Calculated properties

At the HSEsol level, La<sub>2</sub>BrCl<sub>2</sub> (No. 160) shows a mean atomic volume of 28 Å3/atom.

At the G0W0@HSE06 level, rock-salt BaSe (start: HSE06) shows a lowest direct QP gap from one-shot GW starting from HSE06 of 4.03 eV and an E<sub>g</sub>^dir − E<sub>g</sub> (HSE06+G0W0) of 0.24 eV. In experiments on it, the smallest direct gap is 3.66 eV (NaCl type, single crystal, 2 K, direct gap at X point).

According to DFT (PBE), NaSbSe<sub>2</sub> (No. 15) has a calculated VBM–CBM gap of 0.6 eV. Experimentally, NaSbSe2 (Fm-3m) has a band gap of 1.3 eV (298 K, approximate).

According to HSEsol, KCuSc<sub>2</sub>S<sub>4</sub> (No. 63) has a mean atomic volume of 20 Å3/atom.

At the r2SCAN+rVV10 level, Pt<sub>2</sub>SiS<sub>4</sub> (No. 129) shows a heat of formation of -0.4 eV/atom.

At the DFT (PBE) level, Li<sub>2</sub>GaAlO<sub>4</sub> (No. 10) shows a calculated lowest direct bandgap of 4.67 eV.

At the DFT (PBE) level, PrSi2 (I41/amd) shows a density of 5.16 g/cc, a ΔE vs. competing phases of 8 meV per atom and a total density of states (TDOS) at E<sub>F</sub> of 0.52 per eV per atom. As measured, it has a density of 5.46 g/cm³ (tetragonal, 298 K).

According to r2SCAN meta-GGA, NaMn<sub>2</sub>Cl<sub>6</sub> (No. 5) has a magnetization M of 1.0 Bohr magnetons per atom.